Simulation summary

| Crystal | Symmetry | Functional | Aggregate shear-wave velocity VS [km/s] | Debye temperature (elastic) [K] |
|---|---|---|---|---|
| Be3SO2 | Cmc21, #36 | rVV10 | 6.133 | 964.1 |